{"formula": "amorphous ZrSiO4", "case": "one H2 molecule, at one cell's bottleneck, in a ring of 3 Zr, 2 Si and 5 O atoms, centred 1.6 Å from the nearest atom of the undisturbed glass, closest contact H to O 1.98 Å, at the transition state", "xc": "r²SCAN+rVV10", "remark": "a learned potential made the glass; bonds of the glass change", "maximum guest harmonic frequency in the frozen-host approximation [1/cm]": 4460, "2nd highest harmonic frequency from the guest-only partial Hessian [1/cm]": 880, "guest harm. vib. freq. (3rd highest, glass fixed) [1/cm]": 800, "4th highest harmonic frequency of the guest (host atoms fixed) [1/cm]": 610, "5th highest harmonic frequency of the guest (host atoms fixed) [1/cm]": 260}
{"formula": "amorphous As2Se3", "case": "one N2 molecule, at one cell's bottleneck, centred 2.2 Å from the nearest atom of the undisturbed glass, closest contact N to As 2.96 Å, at the transition state", "xc": "r²SCAN+rVV10", "remark": "a learned potential made the glass; a lower path may be missing", "maximum guest harmonic frequency in the frozen-host approximation [1/cm]": 2430, "2nd highest harmonic frequency from the guest-only partial Hessian [1/cm]": 200, "guest harm. vib. freq. (3rd highest, glass fixed) [1/cm]": 180, "4th highest harmonic frequency of the guest (host atoms fixed) [1/cm]": 160, "5th highest harmonic frequency of the guest (host atoms fixed) [1/cm]": 90}
{"formula": "amorphous InGaZnO4", "case": "one Ne atom, at one cell's bottleneck, in a ring of 2 Ga, 2 In, 1 Zn and 5 O atoms, centred 1.79 Å from the nearest atom of the undisturbed glass, closest contact Ne to O 2.31 Å, at the transition state", "xc": "r²SCAN+rVV10", "remark": "a learned potential made the glass; bonds of the glass change", "maximum guest harmonic frequency in the frozen-host approximation [1/cm]": 360, "2nd highest harmonic frequency from the guest-only partial Hessian [1/cm]": 330}
{"formula": "SiBCN (amorphous, 8 at% H, model formula Si28B24N54C8H10)", "case": "one Xe atom, at rest in the lowest-energy site of one cell, centered 3.05 Å from the nearest atom of the pristine glass, shortest contact Xe–N 3.22 Å", "xc": "r²SCAN+rVV10", "remark": "the glass is a bond-switching model; bonds of the glass change; counted from a lower form of the glass", "maximum guest harmonic frequency in the frozen-host approximation [1/cm]": 90, "2nd highest harmonic frequency from the guest-only partial Hessian [1/cm]": 70, "guest harm. vib. freq. (3rd highest, glass fixed) [1/cm]": 50}
{"formula": "amorphous SiOₓ with x = 1.75 (modelled as Si40O70)", "case": "one NH3 molecule, at one cell's bottleneck, in a ring of 8 Si and 7 O atoms, centred 2.39 Å from the nearest atom of the undisturbed glass, closest contact H to O 1.98 Å, at the transition state", "xc": "r²SCAN+rVV10", "remark": "the glass is a bond-switching model", "maximum guest harmonic frequency in the frozen-host approximation [1/cm]": 3620, "2nd highest harmonic frequency from the guest-only partial Hessian [1/cm]": 3590, "guest harm. vib. freq. (3rd highest, glass fixed) [1/cm]": 3470, "4th highest harmonic frequency of the guest (host atoms fixed) [1/cm]": 1660, "5th highest harmonic frequency of the guest (host atoms fixed) [1/cm]": 1640, "6th highest harmonic frequency of the guest (host atoms fixed) [1/cm]": 1070}
{"formula": "amorphous phase of GeS2", "case": "one HCl molecule, TS geometry at one supercell's bottleneck, centred 2.34 Å from the nearest atom of the empty host, with a closest H–S contact of 2.69 Å", "xc": "r²SCAN+rVV10", "remark": "a learned potential made the glass; for the intact gas, which may also react with the glass; the top is approximate, as no saddle converged", "maximum guest harmonic frequency in the frozen-host approximation [1/cm]": 2870, "2nd highest harmonic frequency from the guest-only partial Hessian [1/cm]": 280, "guest harm. vib. freq. (3rd highest, glass fixed) [1/cm]": 220, "4th highest harmonic frequency of the guest (host atoms fixed) [1/cm]": 140, "5th highest harmonic frequency of the guest (host atoms fixed) [1/cm]": 120}
{"formula": "amorphous phase of TiSi2O6", "case": "one He atom, at one cell's bottleneck, in a ring of 3 Ti, 4 Si and 7 O atoms, centred 2.07 Å from the nearest atom of the undisturbed glass, closest contact He to O 2.25 Å, at the transition state", "xc": "r²SCAN+rVV10", "remark": "a learned potential made the glass", "maximum guest harmonic frequency in the frozen-host approximation [1/cm]": 460, "2nd highest harmonic frequency from the guest-only partial Hessian [1/cm]": 230}